Simulation summary

According to HSE06, Hf_Al in theta-aluminum(III) oxide (on Al bonded to 6 O at 1.93 Å on average, magnetization 1 μB per cell at charge 0 and 0 μB per cell at charge -1) (remark: such values missed their lab check) has an emission FWHM at 0 K for hole capture in charge state -1 of 0.74 eV.
At the HSE06 level, Au_Ti in rutile (titanium(IV) oxide) (m = 1 μB (q = 0) and 0 μB (q = -1), metastable geometry for q = 0 and -1) (remark: one charge is never the lowest (negative U); depends on the cell's size; a lower state was found; such values missed their lab check) shows an emission FWHM at 0 K for electron capture in charge state 0 of 0.49 eV.
At the DD-r2SCAN level, W_i in baddeleyite-type hafnium(IV) oxide (net spin moment: 0 μB for charge +4, 1 μB for charge +3) (remark: the spin is unsure; a lower electronic state was found; an unsure charge correction; the host also self-traps holes; such values missed their lab check) shows an emission FWHM at 0 K for hole capture in charge state +3 of 0.51 eV.
According to r²SCAN, Al on Zr's site next to interstitial H in HfZrO4 (space group Pc) (net spin 0 μB at charge 0 and 1 μB at charge -1) (remark: one charge is never the lowest (negative U); one charge would lose its carrier to a band; the host also self-traps holes; such values missed their lab check) has an emission FWHM at 0 K for hole capture in charge state -1 of 0.54 eV.
According to DD-r2SCAN, the S_C-C_i complex in 4H-carborundum (at the h site of C, total magnetic moment 1 μ_B for q = +1 and 0 μ_B for q = 0, metastable configuration for q = 0) (remark: such values missed their lab check) has an emission FWHM at 0 K for electron capture in charge state +1 of 0.31 eV and an emission FWHM at 0 K for hole capture in charge state 0 of 0.39 eV.
At the HSE06 level, the Ca_Al-Vac_Al complex in w-aluminium nitride (net spin moment: 1 μB for charge +1, 0 μB for charge 0) (remark: the same atoms are lower as another defect; such values missed their lab check) shows an emission FWHM at 0 K for electron capture in charge state +1 of 0.55 eV and an emission FWHM at 0 K for hole capture in charge state 0 of 0.43 eV.
According to HSE06, Ni on La's site in hexagonal La2O3 (space group P-3m1) (net spin 2 μB at charge -1 and 1 μB at charge -2, in a metastable form at charge -1) (remark: it has rearranged away from the named sites; such values missed their lab check) has an emission FWHM at 0 K for electron capture in charge state -1 of 0.47 eV.
At the DD-r2SCAN level, Cd on C's site in C (space group Fd-3m) (net spin 3 μB at charge +1 and 2 μB at charge 0) (remark: such values missed their lab check) shows an emission FWHM at 0 K for electron capture in charge state +1 of 0.21 eV and an emission FWHM at 0 K for hole capture in charge state 0 of 0.21 eV.
At the DD-r2SCAN level, the C_Si-F_i complex in diamond cubic elemental silicon (space group Fd-3m) (N↑ − N↓ equivalent to 1 μB at q = 0 and 0 μB at q = -1, higher-lying local minimum at q = -1) (remark: one charge is never the lowest (negative U); one charge would lose its carrier to a band; such values missed their lab check) shows an emission FWHM at 0 K for hole capture in charge state -1 of 0.18 eV.
According to HISS, the Vac_Si-H_i complex in β-trisilicon tetranitride (net spin moment: 1 μB for charge -2, 0 μB for charge -3) (remark: one charge is never the lowest (negative U); such values missed their lab check) has an emission FWHM at 0 K for electron capture in charge state -2 of 0.66 eV and an emission FWHM at 0 K for hole capture in charge state -3 of 0.59 eV.
At the HISS level, Al on Ga's site next to a vacancy of Zn in InGaZnO4 (space group P2/m) (with its cations ordered, net spin 1 μB at charge -1 and 0 μB at charge -2) (remark: one charge is never the lowest (negative U); such values missed their lab check) shows an emission FWHM at 0 K for electron capture in charge state -1 of 0.51 eV.
According to HISS, the As_Ge-Vac_Ge complex in diamond-cubic germanium (net spin moment: 1 μB for charge 0, 0 μB for charge -1) (remark: the spin is unsure; a lower electronic state was found; such values missed their lab check) has an emission FWHM at 0 K for electron capture in charge state 0 of 0.10 eV and an emission FWHM at 0 K for hole capture in charge state -1 of 0.10 eV.